Computed values

With DFT (PBEsol), we obtain for the Hf₂ZrC₂N(11-20) surface (P-3m1) (4.9 Å thin film) a DOS within ~0.2 eV of E_F of 0.454 states/eV per atom.
With optB86b-vdW, we obtain for the (001) face of hafnium molybdenum germanide (HfMoGe) (Pnma) (16.5 Å thin film) a DOS within ~0.2 eV of E_F of 0.524 states/eV per atom.